First-principles data

We ran rev-vdW-DF2 on Si(OEt)4 adsorbed on bare W(110) (coverage 0.88 per nm², reacted: split into SiC6H15O3 (on W) and C2H5O (on W), 1 Si-O bond opened) (remark: the same calculation in r2SCAN+rVV10 missed its lab check; other products may be lower) and found that its reaction energy for chemisorption from the gas, with reaction at the surface (negative = exothermic) is -2.72 eV.
When Ge on N's site in wurtzite AlN (space group P63mc) (charge +1, spin 1, about Cs symmetry, nucleus: Al with 4 N at 1.86 to 2.28 Å and 1 Ge at 2.42 Å, 2.42 Å from the atom with the most spin) is calculated with PBEsol on HSE06 geometries, the ²⁷Al nuclear quadrupole coupling constant (NQCC) is 14.4 MHz and the site spin magnetisation (Voronoi-cell integration) is 0.100 electrons.
We ran rev-vdW-DF2//r2SCAN+rVV10 on the reaction RuO4 → RuO4* (with its Ru=O added across a bond of the surface's Si, which opens) on amorphous Si3N4 slab terminated by F (4.3 per nm²) and NH (4.3 per nm²) (1.16 nm² of surface per supercell) (remark: r2SCAN+rVV10 missed its lab check on barriers; its edge-sharing tetrahedra may be unusually reactive; one patch of a glass that a learned potential made; the slab has a lower form) and found that its energy barrier with respect to the adsorbed state is 0.94 eV and its transition-state energy referenced to the reactants at infinite separation is 0.47 eV.
We ran HSE06 ΔSCF on r2SCAN+rVV10 geometries on an N atom (bonded to 2 C and Hf, and to Al of the surface; one of 3 alike) of intact adsorbed Hf(NEtMe)4 on bare α-Al2O3(0001) (coverage 0.73 per nm²) (remark: its lab check passed, but had no case like this) and found that its EB(N 1s) (adsorbate-free surface E_vac = 0, calibrated to one experimental line) is 403.54 eV.
When the gas-phase dissociative ionization e⁻ + Ge(O)H → GeO⁺ + H + 2 e⁻ is calculated with r2SCAN-D4//ωB97X-D3(BJ) (remark: not checked against measurements), the thermochemical threshold at 0 K is 11.73 eV.
When anatase TiO2 with 2 Sn for Ti in 8 formula units (one quasi-random cell, stress-free) is calculated with r2SCAN+rVV10 (remark: this method missed its lab check; these methods wrongly put other TiO2 phases below rutile), the total-energy difference (this phase minus rutile) is 53.0 meV per formula unit.
When the reaction O-H* + RuCpEt(CO)2 → O-Ru(C5H5)(CO)2* + C2H6 (RuCpEt(CO)2 = dicarbonyl(cyclopentadienyl)(ethyl)ruthenium) on a-Ta2O5 with an OH site density of 4.7 sites/nm² (surface cell area 1.27 nm², p = 10 Pa) is calculated with transition-state theory on ωB97M-V//r2SCAN+rVV10 (remark: not checked against measurements; one patch of a glass that a learned potential made; the slab has a lower form), the activation energy from the local Arrhenius slope for gaseous product desorption at 250 °C is 0.17 eV and the log10 of the first-order rate constant for desorption of the gaseous product in s⁻¹ at 250 °C is 12.3.
We ran r2SCAN on a Zn atom (bonded to 4 O; 3.37 Å from the defect) at an O vacancy (charge +2; the missing O was bonded to 1 In and 3 Zn; nearest metals Zn at 2.2 Å, In at 2.4 Å, Zn at 2.8 Å, Ga at 3.0 Å and Zn at 3.0 Å) in a-InGaZnO (In:Ga:Zn = 1:3:6) (remark: not checked against measurements; a learned potential made the glass; without the cell's charged background, about 0.2 eV higher per unit of positive charge; with the core hole its sign may differ) and found that its Zn 1s binding energy shift in the initial-state approximation, relative to the Zn mean in the pristine film is 0.31 eV and its initial-state Zn 1s core-level shift (CLS) from the same atom's binding energy in the pristine structure is 0.06 eV.